Computed values

TiMoN$_2$ (space group P-6m2), at 4 GPa | PBEsol | cell volume per atom 9.4 Å³ per atom
ZnSiO3 (space group Ibam), -2.25% biaxial strain in the (001) plane, other dimensions held | PET-OMAD-S (machine-learned potential) | elastic strain energy 1.394 meV per atom | average in-plane stress (tensile positive) -0.695 GPa
Mn$_2$TaNbO$_7$ (space group Cmc2$_1$) | r²SCAN | theoretical E$_{CBM}$ − E$_{VBM}$ over the mesh k-points only (may exceed the true E$_g$, taken as 0 if below 0.1 eV) 2.19 eV
ordered Zr$_{0.5}$Ti$_{0.5}$Se$_{1.5}$Te$_{0.5}$ (space group P2$_1$/m) | revPBE | theoretical band-gap energy 0.00 eV
SiGe (space group P63/mmc) | PET-OMAD-S (machine-learned potential) | cell volume per atom 17.6 Å³ per atom
SnAl$_7$ (space group P4/mmm) | PET-OMAD-S (machine-learned potential) (remark: without LO-TO splitting) | highest-frequency Γ mode without LO–TO splitting 289 cm⁻¹
palladium(II) sulfide (space group P6$_3$/mmc) | PBEsol | lowest Γ-point phonon frequency excluding acoustic modes (imaginary reported as negative) 88.94 cm⁻¹
LaFe$_3$B (space group Imma) | PBE | unit-cell edge length a 4.903 Å | cell parameter along the b axis 7.660 Å | c-axis lattice parameter 8.044 Å